DFT results

r2SCAN+rVV10 with HSE06 band edges gives cubic LiCl(100) grown on rhombohedral NiCl₂(0001) a band offset VBM(LiCl) − VBM(NiCl₂) of 0.273 eV and a band offset CBM(LiCl) − CBM(NiCl₂) of 3.93 eV.
r2SCAN+rVV10 with HSE06 band edges gives hexagonal BN(0001) grown on monoclinic MnPS₃(001) a band offset VBM(BN) − VBM(MnPS₃) of -0.624 eV and a band offset CBM(BN) − CBM(MnPS₃) of 1.91 eV.
r2SCAN+rVV10 with HSE06 band edges predicts that trigonal MgBr₂(0001) grown on cubic MgS(100) has a band offset VBM(MgBr₂) − VBM(MgS) of -1.93 eV and a band offset CBM(MgBr₂) − CBM(MgS) of -0.304 eV.
r2SCAN+rVV10 with HSE06 band edges gives cubic RbCl(100) grown on cubic SrO(100) a band offset VBM(RbCl) − VBM(SrO) of -2.47 eV and a band offset CBM(RbCl) − CBM(SrO) of -0.954 eV.
r2SCAN+rVV10 with HSE06 band edges predicts that orthorhombic CaBr₂(100) grown on monoclinic BiSe₂(101̄) has a band offset VBM(CaBr₂) − VBM(BiSe₂) of -1.79 eV and a band offset CBM(CaBr₂) − CBM(BiSe₂) of 3.15 eV.
r2SCAN+rVV10 with HSE06 band edges gives C2/c SrGeO3(10-1) on P-3m1 CaMg2As2(0001) a band offset VBM(SrGeO₃) − VBM(CaMg₂As₂) of -3.81 eV and a band offset CBM(SrGeO₃) − CBM(CaMg₂As₂) of -0.385 eV.
r2SCAN+rVV10 with HSE06 band edges gives cubic MgS(100) grown on chalcopyrite CuBS₂(101) a band offset VBM(MgS) − VBM(CuBS₂) of -1.47 eV and a band offset CBM(MgS) − CBM(CuBS₂) of -0.371 eV.
r2SCAN+rVV10 with HSE06 band edges gives P42/mnm ZnF2(100) on Immm Rb2PtS2(011) a band offset VBM(ZnF₂) − VBM(Rb₂PtS₂) of -5.23 eV and a band offset CBM(ZnF₂) − CBM(Rb₂PtS₂) of -1.49 eV.
r2SCAN+rVV10 with HSE06 band edges gives Ia-3 Sc2O3(100) on P-421m BaS3(001) a band offset VBM(Sc₂O₃) − VBM(BaS₃) of -1.71 eV and a band offset CBM(Sc₂O₃) − CBM(BaS₃) of 1.52 eV.
r2SCAN+rVV10 with HSE06 band edges gives hexagonal BN(0001) grown on hexagonal InGaO₃(0001) a band offset VBM(BN) − VBM(InGaO₃) of 2.74 eV and a band offset CBM(BN) − CBM(InGaO₃) of 4.96 eV.
r2SCAN+rVV10 with HSE06 band edges gives cubic BaSnO₃(110) grown on cubic ZrO₂(110) a band offset VBM(BaSnO₃) − VBM(ZrO₂) of -0.417 eV and a band offset CBM(BaSnO₃) − CBM(ZrO₂) of -2.83 eV.
r2SCAN+rVV10 with HSE06 band edges predicts that monoclinic ScNbO₄(111̄) grown on monoclinic ZrO₂(111̄) has a band offset VBM(ScNbO₄) − VBM(ZrO₂) of -0.322 eV and a band offset CBM(ScNbO₄) − CBM(ZrO₂) of -0.387 eV.
r2SCAN+rVV10 with HSE06 band edges predicts that cubic SrF₂(111) grown on cubic K₂PtCl₆(111) has a band offset VBM(SrF₂) − VBM(K₂PtCl₆) of -2.02 eV and a band offset CBM(SrF₂) − CBM(K₂PtCl₆) of 4.13 eV.
r2SCAN+rVV10 with HSE06 band edges predicts that cubic NaCl(100) grown on orthorhombic In₄Se₃(100) has a band offset VBM(NaCl) − VBM(In₄Se₃) of -3.55 eV and a band offset CBM(NaCl) − CBM(In₄Se₃) of 2.51 eV.
r2SCAN+rVV10 with HSE06 band edges gives cubic MgTe₂(100) grown on rhombohedral Al₂O₃(011̄2) a band offset VBM(MgTe₂) − VBM(Al₂O₃) of 4.02 eV and a band offset CBM(MgTe₂) − CBM(Al₂O₃) of -2.43 eV.
r2SCAN+rVV10 with HSE06 band edges predicts that tetragonal SnO₂(110) grown on cubic SrTiO₃(110) has a band offset VBM(SnO₂) − VBM(SrTiO₃) of -0.966 eV and a band offset CBM(SnO₂) − CBM(SrTiO₃) of -1.45 eV. Experiment gives the interface of SnO2 with SrTiO3 a valence band offset of 0.85 eV (SrTiO3's edge is the higher).